## the reaction Ru(CH2CHCHCH2)(PhEt)* → Ru(CH2CHCHCH)(PhEt)* + H* on Ru(0001) precovered with 7.5 CO per nm², 1.59 nm² cell, PhEt: ethylbenzene
harmonic transition-state theory on rev-vdW-DF2 results
remark: this method missed its lab check on clean surfaces' barriers; may be too fast, as any rise to the separated fragments isn't counted
common logarithm of the reaction probability per surface collision from the gas phase at 300 °C, layer blocking not included: 0.0

## SiH3N(CH3)2* → SiH2N(CH3)2* + H* over Si-terminated CoSi2(111) in the presence of 3.6 CO per nm², 1.12 nm² cell
harmonic transition-state theory on optB88-vdW//rev-vdW-DF2 results
remark: the same calculation in rev-vdW-DF2 missed its lab check on clean surfaces' barriers; any barrier to entering the layer is left out; may be too fast, as any rise to the separated fragments isn't counted
common logarithm of the reaction probability per surface collision from the gas phase at 300 °C, layer blocking not included: -3.2

## reaction Al(N(CH3)2)2(CH3)* → Al(N(CH3)2)(CH3)* + N(CH3)2* on Al-terminated Al3Ti(110) precovered with 8.6 C per nm², 1.4 nm² cell
harmonic transition-state theory on rev-vdW-DF2 results
remark: this method missed its lab check on clean surfaces' barriers; the layer has a lower arrangement that the search missed; the surface itself rearranges; counts from the reactant's rearranged layer; may include a further rebuilding of the surface; any barrier to entering the layer is left out
common logarithm of the reaction probability per surface collision from the gas phase at 300 °C, layer blocking not included: 0.0

## the reaction Sc(Me-amd)Cp2* → Sc(CH3NC(CH3)NCH2)Cp2* + H* on Al/Sc-terminated Al3Sc(111) precovered with 2.0 (Cp) per nm², 2.03 nm² cell, Me-amd: N,N'-dimethylacetamidinate
harmonic transition-state theory on r2SCAN+rVV10//rev-vdW-DF2 results
remark: the same calculation in rev-vdW-DF2 missed its lab check on clean surfaces' barriers; any barrier to entering the layer is left out; may be too fast, as any rise to the separated fragments isn't counted
common logarithm of the reaction probability per surface collision from the gas phase at 300 °C, layer blocking not included: -7.5

## HI_ads → H_ads + I_ads on I-precovered Ir(111), with 5.8 × 10^14 I atoms/cm² already on the surface, 1.03 nm² cell
harmonic transition-state theory on RPBE//rev-vdW-DF2 results
remark: any barrier to entering the layer is left out
common logarithm of the reaction probability per surface collision from the gas phase at 300 °C, layer blocking not included: -3.3

## decomposition of surface-bound PtF6 to surface-bound PtF5 and F on Si-terminated PtSi(011) (b < a < c) bearing an Cl precoverage of 5.7 per nm², 1.58 nm² cell
harmonic transition-state theory on rev-vdW-DF2 results
remark: this method missed its lab check on clean surfaces' barriers; the surface itself rearranges; the layer rearranges into a higher form than its reference, and a lower one may exist; any barrier to entering the layer is left out; no saddle, as the path falls straight to the products; may be too fast, as any rise to the separated fragments isn't counted; further bonds break past the saddle
common logarithm of the reaction probability per surface collision from the gas phase at 300 °C, layer blocking not included: 0.0

## reaction Rh(CH2CHCH2)(CO)2* → Rh(CH2CHCH2)(CO)* + CO* on Si-terminated MnP-type RhSi(011) (axes b < a < c) precovered with 12.6 H per nm², 1.58 nm² cell
harmonic transition-state theory on optB88-vdW//rev-vdW-DF2 results
remark: the same calculation in rev-vdW-DF2 missed its lab check on clean surfaces' barriers; the surface itself rearranges; the layer rearranges into a higher form than its reference, and a lower one may exist; no saddle was found on the path; may be too fast, as any rise to the separated fragments isn't counted
common logarithm of the reaction probability per surface collision from the gas phase at 300 °C, layer blocking not included: -3.3

## Si2H6* dissociation to 2 SiH3* on Mo(110) pre-covered with 8.9 Cl atoms/nm², 1.12 nm² cell
harmonic transition-state theory on rev-vdW-DF2 results
remark: this method missed its lab check on clean surfaces' barriers; the layer rearranges into a higher form than its reference, and a lower one may exist; any barrier to entering the layer is left out; only an estimate, as no saddle converged
common logarithm of the reaction probability per surface collision from the gas phase at 300 °C, layer blocking not included: -13.9

## SiH4(ads) → SiH3(ads) + H(ads) on MoSi2(112) (tetragonal, Si termination, I precoverage 6.5 nm⁻²), 1.24 nm² cell
harmonic transition-state theory on r2SCAN+rVV10//rev-vdW-DF2 results
remark: the same calculation in rev-vdW-DF2 missed its lab check on clean surfaces' barriers; the layer has a lower arrangement that the search missed; the surface itself rearranges
common logarithm of the reaction probability per surface collision from the gas phase at 300 °C, layer blocking not included: -11.7

## elementary step *Ti(CH3)Cl3 → *Ti(CH2)Cl3 + *H on Si-terminated C54-TiSi2(111) in the presence of 8.8 preadsorbed CH3 per nm², 1.36 nm² cell
harmonic transition-state theory on r2SCAN+rVV10//rev-vdW-DF2 results
remark: the same calculation in rev-vdW-DF2 missed its lab check on clean surfaces' barriers; the surface itself rearranges; the layer rearranges into a higher form than its reference, and a lower one may exist; may include a further rebuilding of the surface; may be too fast, as any rise to the separated fragments isn't counted
common logarithm of the reaction probability per surface collision from the gas phase at 300 °C, layer blocking not included: -19.3

## the reaction Al(CH3)2Cl* → Al(CH3)2* + Cl* on Al-terminated γ-TiAl(110) precovered with 4.4 N(CH3)2 per nm², 1.37 nm² cell
harmonic transition-state theory on RPBE//rev-vdW-DF2 results
remark: the saddle has no imaginary mode on a rigid slab; the layer rearranges into a higher form than its reference, and a lower one may exist; may be too fast, as any rise to the separated fragments isn't counted
common logarithm of the reaction probability per surface collision from the gas phase at 300 °C, layer blocking not included: -25.7

## the reaction RhCl(PF3)2* → RhCl(PF3)* + PF3* on Rh(211) precovered with 5.6 Cl per nm², 1.78 nm² cell
harmonic transition-state theory on rev-vdW-DF2 results
remark: this method missed its lab check on clean surfaces' barriers; may be too fast, as any rise to the separated fragments isn't counted
common logarithm of the reaction probability per surface collision from the gas phase at 300 °C, layer blocking not included: 0.0

## the reaction Si3H8* → SiH3SiH2* + SiH3* on Si-terminated TaSi2(10-12) precovered with 7.9 CH3 per nm², 1.53 nm² cell
harmonic transition-state theory on rev-vdW-DF2 results
remark: this method missed its lab check on clean surfaces' barriers; the layer has a lower arrangement that the search missed; the surface itself rearranges; counts from the reactant's rearranged layer; the top may be too high, as its layer is in a higher form than the reactant's; any barrier to entering the layer is left out; further bonds break past the saddle
common logarithm of the reaction probability per surface collision from the gas phase at 300 °C, layer blocking not included: -12.1

## the reaction Si3H8* → SiH3SiH2* + SiH3* on Si-terminated NbSi2(10-12) precovered with 9.1 Cl per nm², 1.53 nm² cell
harmonic transition-state theory on rev-vdW-DF2 results
remark: this method missed its lab check on clean surfaces' barriers; the layer has a lower arrangement that the search missed; the surface itself rearranges; the layer rearranges into a higher form than its reference, and a lower one may exist; the search may have missed a lower arrangement of the layer; may include a further rebuilding of the surface; getting through the layer probably has a higher barrier; only an estimate, as no saddle converged
common logarithm of the reaction probability per surface collision from the gas phase at 300 °C, layer blocking not included: -15.8

## dissociation of adsorbed Al(C2H5)3 into adsorbed Al(C2H5)2 and C2H5 on the Al/Ni-terminated NiAl(110) surface already bearing 3.2 C2H5 per nm², 0.94 nm² cell
harmonic transition-state theory on rev-vdW-DF2 results
remark: this method missed its lab check on clean surfaces' barriers; the saddle has no imaginary mode on a rigid slab; any barrier to entering the layer is left out; may be too fast, as any rise to the separated fragments isn't counted
common logarithm of the reaction probability per surface collision from the gas phase at 300 °C, layer blocking not included: -0.3

## decomposition of chemisorbed or physisorbed SiHCl3 to surface-bound SiHCl2 and Cl on Si/Ti-terminated Ti5Si3(0001)
harmonic transition-state theory on rev-vdW-DF2 results
remark: this method missed its lab check on barriers; the saddle has no imaginary mode on a rigid slab; the program warned about an electronic state; the barrier may be too low, as DFT didn't follow the whole path; it probably has a faster way to split
log10 of the reactive sticking probability at 300 °C: 0.0

## SiH2Cl2* → SiHCl2* + H* over Si-terminated Mo3Si(110) in the presence of 3.0 CO per nm², 1.35 nm² cell
harmonic transition-state theory on r2SCAN+rVV10//rev-vdW-DF2 results
remark: the same calculation in rev-vdW-DF2 missed its lab check on clean surfaces' barriers
common logarithm of the reaction probability per surface collision from the gas phase at 300 °C, layer blocking not included: 0.0

## Al(CH3)3* → Al(CH3)2* + CH3* on Pt(111)
harmonic transition-state theory on optB88-vdW//rev-vdW-DF2 results
remark: the same calculation in rev-vdW-DF2 missed its lab check on barriers; a reactant or product has no intact minimum; further bonds break past the saddle
log10 of the reactive sticking probability at 300 °C: 0.0

## reaction H2* → 2 H* on Si-terminated tetragonal WSi2(112) precovered with 14.5 Si per nm², 1.24 nm² cell
harmonic transition-state theory on rev-vdW-DF2 results
remark: this method missed its lab check on clean surfaces' barriers; the surface itself rearranges; the layer rearranges into a lower form than its reference; the search may have missed a lower arrangement of the layer
log10 of the reactive sticking probability at 300 °C: -4.2

## the reaction TaBr5* → TaBr4* + Br* on Al-terminated Al3Ta(110) precovered with 3.6 CH3CH(CH2)CH3 per nm², 1.4 nm² cell
harmonic transition-state theory on rev-vdW-DF2 results
remark: this method missed its lab check on clean surfaces' barriers; the layer rearranges into a higher form than its reference, and a lower one may exist; any barrier to entering the layer is left out; may be too fast, as any rise to the separated fragments isn't counted
common logarithm of the reaction probability per surface collision from the gas phase at 300 °C, layer blocking not included: -5.6